Compound & Space group & System & Method & Remark & Calculated band gap [eV] & measured \\
\hline
AgCuBi & I4/mmm & +1.2% uniaxial strain along [100] & HSE06 hybrid DFT & - & 0.00 & - \\
Co2Ni3Al3 & Amm2 & at 10 GPa & r2SCAN meta-GGA & doubtful: it relaxed to a cell whose proportions differ from the given one's by over 8% & 0.00 & - \\
Fe₄Sr₂GeP₃ & Amm2 & - & r2SCAN meta-GGA & - & 0.00 & - \\
FeMnLu₃Sb₃O₁₄ & R-3m & in the unit cell of La₃MnFeSb₃O₁₄ & PBEsol+DMFT & - & 0.94 & - \\
ordered CuInSe₁.₇₅S₀.₂₅ & Imm2 & - & mBJ & - & 0.38 & - \\
delta-TaN & Fm-3m & - & HISS & - & 0.00 & band gap 0 eV (NaCl type, a metal, no gap) \\
Al₆ScMg & P4/mmm & biaxially strained by +1% in the (001) plane, cell otherwise fixed & DFT (PBEsol) & - & 0.00 & - \\
PtCs₄O₄ & C2/m & under biaxial strain of +3% in the (001) plane & BLYP & - & 0.00 & - \\
Al₄CuMn₃ & Pmmm & under biaxial strain of +1.2% in the (001) plane & MS-B86bl & - & 0.00 & - \\
Mo3Co3Ni2 & Pmm2 & - & PBEsol+DMFT & - & 0.00 & - \\
LiIn5S4Se4 & P-42m & - & DD-RSH-CAM & - & 2.42 & - \\
NbAuGa & P-6m2 & - & HSEsol & - & 0.00 & - \\
Mo₂TaTe₆ & C2/m & - & r2SCAN meta-GGA & - & 0.00 & - \\
Ag5Li3 & P4/mmm & - & v2-sregTM & - & 0.00 & - \\
CuPdZr₂ & P4/mmm & +2% [110] uniaxial strain, lateral dimensions fixed & BEEF-vdW & - & 0.00 & - \\
L10 RhV & - & under +3.38% shear between [110] and [001] & PBEsol+DMFT & - & 0.00 & - \\
ordered CsSrP₀.₅As₀.₅ & P4mm & under biaxial strain of -2.25% in the (001) plane & WC & - & 1.16 & - \\
CrSrO₂ & P4/mmm & - & PBE0 & - & 2.88 & - \\
PbSi3C2Ge2 & P-4m2 & on the lattice of SnSi3C2Ge2 & mTASK & - & 0.00 & - \\
SnCoO₃ & R-3 & - & HSEsol & - & 2.54 & - \\
Sb & Cmmm & - & HSE06 hybrid DFT & - & 0.00 & Sb (amorphous): band gap 0.1 eV \\
TiCa₂O₄ & P4₁22 & - & HSEsol & - & 4.87 & - \\
Co₃NiSi₈ & Cmmm & under biaxial strain of -1.6% in the (001) plane & r2SCAN meta-GGA & - & 0.00 & - \\
AlCuNiMo & P4mm & - & DFT (PBEsol) & - & 0.00 & - \\
Ni₇VGe₂ & I4/mmm & under an applied pressure of 4 GPa & AM05 & - & 0.00 & - \\
SnGa₂MgN₄ & Pmm2 & - & HSE06 hybrid DFT & - & 1.89 & - \\
C₄H₆O₂ & Fdd2 & - & HSEsol & - & 6.15 & - \\
thortveitite (Sc₂Si₂O₇) & C2/m & - & HSE06 hybrid DFT & - & 6.45 & - \\
InSc₃O₆ & R3 & in the unit cell of Sc₃VO₆ & HSE06 hybrid DFT & - & 6.01 & - \\
WNb₂TaC₄ & R3m & in the unit cell of ZrNb₂WC₄ & HSE06 hybrid DFT & - & 0.00 & - \\
ordered AgCd₀.₅Zn₁.₅GaS₄ & P1 & uniaxially strained by +1.5% along [010] & HSEsol & - & 2.54 & - \\
SbIn₃S₄Te₂ & Cm & - & optPBE-vdW & - & 1.53 & - \\